First-principles data

According to r2SCAN+rVV10, a surface O atom (bonded to 2 Zn, and to Hf of the adsorbate; 0.3 Å above the adsorbate-free surface's top heavy atom) beside the adsorbed product of the step Hf(NMe2)4 → Hf(NMe2)3* + NMe2* on ZnO(10-10) (wurtzite, clean surface) (surface coverage 0.75 nm⁻²) (remark: the product may have lower forms) has a minimum bond distance r_min(O–Zn) of 2.05 Å, a longest O-Zn bond distance of 2.09 Å and an interatomic distance of the O-Hf bond (substrate to adsorbate) of 2.03 Å.